Computed values

transition-state theory on r2SCAN+rVV10 run on a-SiO2, one Kr atom (remark: not checked against measurements; a learned potential made the glass; may hold only below about 10^5 Pa; uncertain by an order of magnitude or more) finished: log10 permeability in mol/(m s Pa) at 25 °C (dilute-gas limit, median of 5 cells) = -42.1